DFT results

| formula | case | functional | remark | Fermi level position above the In$_{0.5}$Ga$_{0.5}$As VBM where the stable charge state changes between +3 and -1 [eV] |
|---|---|---|---|---|
| interface-adjacent In vacancy in the Al$_{2}$O$_{3}$/In$_{0.5}$Ga$_{0.5}$As(001) heterostructure with a cation-terminated In$_{0.5}$Ga$_{0.5}$As surface | 3.3 Å into the In0.5Ga0.5As from interface 2, the lower cation-terminated (001) face of In0.5Ga0.5As against Al2O3, at a site bonded to 4 As | r²SCAN | one site in one model; one charge is only metastable; the defect moves or rebonds away from this site; includes a wider rearrangement of the stack; not converged with the cell's size; the same calculation in HSE06 missed its lab check | -0.03 |